Simulation summary

| crystal | case | functional | remark | result |
|---|---|---|---|---|
| extra hydrogen atom in an interstitial position near the (001) Si/SiO2 boundary (atomistic model 2) | 1.4 Å into the Si from interface 1, bonded to 2 Si at charge +1, bonded to 1 Si at charge -1, Fermi level at the VBM of Si, against H2 molecules | r2SCAN meta-GGA | one site in one model; includes a wider rearrangement of the stack; not checked against measurements | formation energy (charge 0) 0.62 eV; formation energy (charge -1) 1.30 eV |
| H* on Al-terminated RuAl(100) with CO* preadsorbed at a coverage of 11.2 nm⁻² | 1.07 nm² cell | optB88-vdW//rev-vdW-DF2 | the same calculation in rev-vdW-DF2 missed its lab check on clean surfaces; an adsorbed state may be short-lived | formation energy (against H2(g)) -0.13 eV; change in adsorption energy from the clean surface (positive if weaker) 0.12 eV |
| atomic Si adsorbed on Si-terminated tetragonal WSi2(112) precovered with 12.9 O per nm² | 1.24 nm² cell | rev-vdW-DF2 | this method missed its lab check on clean surfaces; the surface itself rearranges; the layer rearranges into a higher form than its reference, and a lower one may exist; may include a further rebuilding of the surface | formation energy (against SiH4(g) and H2(g)) 0.79 eV; change in adsorption energy from the clean surface (positive if weaker) 0.95 eV |
| atomic Si adsorbed on Si-terminated Mo3Si(110) precovered with 17.7 F per nm² | 1.35 nm² cell | RPBE//rev-vdW-DF2 | the same calculation in rev-vdW-DF2 missed its lab check on clean surfaces; the surface itself rearranges; the layer rearranges into a higher form than its reference, and a lower one may exist; an adsorbed state may be short-lived | formation energy (against SiH4(g) and H2(g)) 2.71 eV; change in adsorption energy from the clean surface (positive if weaker) 3.00 eV |
| NH2 adsorbed on Ir(111) with a precoverage of 1.9 CH2CHCH2 nm⁻² | 1.03 nm² cell | rev-vdW-DF2 | this method missed its lab check on clean surfaces | formation energy (against NH3(g) and H2(g)) -0.30 eV; change in adsorption energy from the clean surface (positive if weaker) 0.20 eV |
| interstitial oxygen in amorphous indium gallium zinc oxide (In:Ga:Zn = 2:1:2) | at a site where it rests at charge 0 as a peroxide ion, with O bonded to Ga at 1.97 Å, In at 2.24 Å, and O bonded to Zn at 1.98 Å, Zn at 2.00 Å, Zn at 2.43 Å, Fermi level at the conduction band minimum, against ½O2 | HSE06 (relaxed in HSE06) | a learned potential made the glass; not checked against measurements, and a related check on crystals missed; one site in one model; includes a lasting rearrangement of the glass | formation energy (charge 0) 0.80 eV; formation energy (charge -1) 0.38 eV |
| substitutional F at the O site in a-InGaZnO with In:Ga:Zn = 2:3:1 | mean over 3 sites with 2 In + 1 Ga around the defect's anion, Fermi level at the conduction band minimum, against ½F2 and ½O2 | HSE06 hybrid DFT | a learned potential made the glass; not checked against measurements | formation energy (charge +1) -0.80 eV |
| oxygen vacancy near the a-Y2O3/a-SiO2 interface | 5.6 Å into the amorphous SiO2 from interface 1, at a site bonded to 2 Si, Fermi level at the VBM of amorphous Y2O3, against O2 molecules | HISS | one site in one model; not checked against measurements | formation energy (charge 0) 5.50 eV |
| O_i near the a-Al2O3/a-In3GaZn2O8 interface | 2.9 Å into the amorphous Al2O3 from interface 2, bonded to 2 Al + 1 In at charge +2, bonded to 2 Al + 1 Zn at charge -2, Fermi level at the VBM of amorphous In3GaZn2O8, against O2 molecules | HISS | one site in one model; includes a wider rearrangement of the stack; the defect moves or rebonds away from this site; its depth differs with its charge; not checked against measurements | formation energy (charge +2) -1.38 eV |
| [CH3][N]1[SiH2]2[N]([CH3])[C]12[CH3] adsorbed on Ni/Si-terminated NiSi(010) (axes b < a < c) | - | optB88-vdW//rev-vdW-DF2 | the same calculation in rev-vdW-DF2 missed its lab check; a bond is so stretched that an adsorbate may be little more than its pieces; some starts fell apart, so it may be short-lived | formation energy (against CH4(g), NH3(g), SiH4(g) and H2(g)) 2.13 eV |
| vacant O site in amorphous Sn–Zn oxide (Sn:Zn = 1:1) | mean over 3 sites with 2 Sn + 2 Zn around the O site, Fermi level at the conduction band minimum, against ½O2 | HSE06 hybrid DFT | a learned potential made the glass; not checked against measurements | formation energy (charge +2) 2.82 eV |
| HfNBr3 on the Hf/N-terminated (100) surface of HfN | - | r2SCAN+rVV10//rev-vdW-DF2 | the same calculation in rev-vdW-DF2 missed its lab check | formation energy (against Hf(s), HBr(g), NH3(g) and H2(g)) -9.40 eV |
| CH3CH(CH3)NCHCNCH(CH3)CH3 adsorbed on Co/Si-terminated CoSi(100) precovered with 12.8 Si per nm² | 1.56 nm² cell | RPBE//rev-vdW-DF2 | the same calculation in rev-vdW-DF2 missed its lab check on clean surfaces | formation energy (against CH4(g), NH3(g) and H2(g)) 8.96 eV; change in adsorption energy from the clean surface (positive if weaker) -0.11 eV |
| C_Si point defect near the interface of SiO2 on Si3N4 | 1.8 Å into the amorphous SiO2 from interface 2, at a site bonded to 1 N + 3 O, Fermi level at the VBM of amorphous Si3N4, against graphite and Si | r2SCAN meta-GGA | one site in one model; includes a wider rearrangement of the stack; not checked against measurements | formation energy (charge 0) 3.91 eV |
| Ni(EtCp) adsorbed on Al-terminated Ni2Al3(10-11) | - | optB88-vdW//rev-vdW-DF2 | the same calculation in rev-vdW-DF2 missed its lab check | formation energy (against Ni(s), CH4(g) and H2(g)) 4.44 eV |
| interstitial fluorine in amorphous indium gallium zinc oxide (In:Ga:Zn = 5:1:6) | at a site where it rests at charge -1 as a fluoride ion, with F bonded to Ga at 2.02 Å, In at 2.33 Å, Zn at 2.45 Å, Fermi level at the conduction band minimum, against ½F2 | HSE06 hybrid DFT | a learned potential made the glass; not checked against measurements; one site in one model; includes a lasting rearrangement of the glass | formation energy (charge -1) -3.11 eV |